Q: What does DFT (r2SCAN) give for Sc4Hf3TaN8 (space group R-3m)?
A: The mean density of states in a window of roughly ±0.4 eV centred on EF is 0.243 states/eV per atom.

Task: estimate the DFT (r2SCAN) result for zircon-type CrLuO4.
Answer: mean density of states in a window of roughly ±0.4 eV centred on EF 0.335 states/eV per atom, spin polarization ratio near the Fermi energy 99.85 % and maximum local spin moment 0.877 μ_B

Q: What does DFT (r2SCAN) give for a manganese-for-iron substitution in FeV3 (space group Pm-3n, No. 223) (site fraction 1/8)?
A: The mean density of states in a window of roughly ±0.4 eV centred on EF is 0.804 states/eV per atom.

Q: What does r2SCAN+D3(BJ) give for TaHfTe (space group P4/nmm, No. 129) (remark: doubtful)?
A: The mean density of states in a window of roughly ±0.4 eV centred on EF is 0.575 states/eV per atom.

Task: estimate the DFT-PBEsol result for Ga substituting for Sn (site 4 of 6) in Sn6Ge5Si (space group P3m1) (1 in 24) (remark: doubtful: the average over energy may be far from the value at the Fermi level itself, and can even change the other way).
Answer: mean density of states in a window of roughly ±0.4 eV centred on EF 0.169 states/eV per atom

Task: estimate the r2SCAN+SOC result for a lead-for-indium substitution in InNbTa (space group I4mm, No. 107) (site fraction 1/9).
Answer: mean density of states in a window of roughly ±0.4 eV centred on EF 0.693 states/eV per atom

Task: estimate the rev-vdW-DF2 result for a mercury-for-aluminum substitution (next to 6 Al and 6 Co) in Al5Co2 (space group P63/mmc, No. 194) (site fraction 1/20).
Answer: mean density of states in a window of roughly ±0.4 eV centred on EF 0.354 states/eV per atom

Q: What does DFT-PBEsol give for an indium-for-gold substitution in AuNi4S8 (space group F-43m, No. 216) (site fraction 1/4)?
A: The mean density of states in a window of roughly ±0.4 eV centred on EF is 0.578 states/eV per atom.

Q: What does BLYP give for Ni2Pd3Fe (space group P2/m, No. 10)?
A: The mean density of states in a window of roughly ±0.4 eV centred on EF is 1.089 states/eV per atom, the spin polarization ratio near the Fermi energy is -56.30 % and the maximum local spin moment is 3.075 μ_B.

Q: What does DFT (LDA) give for a neutral Sr-on-La antisite (next to 1 La, 12 Rh and 3 Sr) in SrLa3Rh8 (space group R3m) (36-atom cell)?
A: The mean density of states in a window of roughly ±0.4 eV centred on EF is 0.883 states/eV per atom.

Q: What does DFT-PBEsol give for CoMo2Nb3 (space group P4/mmm, No. 123)?
A: The mean density of states in a window of roughly ±0.4 eV centred on EF is 0.916 states/eV per atom.

Q: What does DFT (LDA) give for Mn substituting for Cr in CrCo2Zn2 (space group I4/mmm) (1 in 5)?
A: The mean density of states in a window of roughly ±0.4 eV centred on EF is 0.764 states/eV per atom.

Task: estimate the r2SCAN+SOC result for a sodium-for-lanthanum substitution in BiLa2O2 (space group I4/mmm, No. 139) (site fraction 1/10).
Answer: mean density of states in a window of roughly ±0.4 eV centred on EF 0.159 states/eV per atom

Task: estimate the hybrid DFT (HSE06) result for Cd substituting for Al in Mo3Al2C (space group P4132) (1 in 8).
Answer: mean density of states in a window of roughly ±0.4 eV centred on EF 0.461 states/eV per atom

Task: estimate the HISS result for Ta4Ru3RhGa2Al2 (space group Imm2).
Answer: mean density of states in a window of roughly ±0.4 eV centred on EF 0.337 states/eV per atom

Task: estimate the r2SCAN+rVV10 result for a neutral hafnium vacancy (14-fold site) in CoHf3 (space group Cmcm, No. 63) (cell size N_atoms = 24).
Answer: mean density of states in a window of roughly ±0.4 eV centred on EF 1.073 states/eV per atom

Q: What does DFT-PBEsol give for PbZr2O2 (space group I4/mmm, No. 139)?
A: The mean density of states in a window of roughly ±0.4 eV centred on EF is 0.461 states/eV per atom.

Task: estimate the DFT-PBEsol result for a lanthanum-for-uranium substitution in Os2U (space group P63/mmc, No. 194) (with 25% lanthanum).
Answer: mean density of states in a window of roughly ±0.4 eV centred on EF 1.661 states/eV per atom, spin polarization ratio near the Fermi energy 7.00 %, net spin magnetisation per cell 0.531 μ_B and maximum local spin moment 0.494 μ_B

Task: estimate the DFT (LDA) result for a neutral interstitial boron atom in RhRuSr2Si2 (space group P-4m2, No. 115) (cell size N_atoms = 24).
Answer: mean density of states in a window of roughly ±0.4 eV centred on EF 0.473 states/eV per atom

Task: estimate the DFT-PBEsol result for a sodium-for-strontium substitution in Ga4CaSr (space group F-43m, No. 216) (with 12.5% sodium) (remark: doubtful: the k-mesh, or the interpolation on it, may be too coarse).
Answer: mean density of states in a window of roughly ±0.4 eV centred on EF 0.526 states/eV per atom

Task: estimate the r2SCAN+SOC result for Pd2Ta (space group Immm, No. 71).
Answer: mean density of states in a window of roughly ±0.4 eV centred on EF 0.555 states/eV per atom

Q: What does WC give for Au2ScMg (space group Fm-3m, No. 225)?
A: The mean density of states in a window of roughly ±0.4 eV centred on EF is 0.530 states/eV per atom.

Task: estimate the DFT (r2SCAN) result for an aluminum-for-zinc substitution (site 1 of 2) in Zn3La5 (space group P4/mmm, No. 123) (site fraction 1/12).
Answer: mean density of states in a window of roughly ±0.4 eV centred on EF 0.989 states/eV per atom

Task: estimate the DFT (r2SCAN) result for Y4Sb3S (space group Cmmm, No. 65).
Answer: mean density of states in a window of roughly ±0.4 eV centred on EF 0.261 states/eV per atom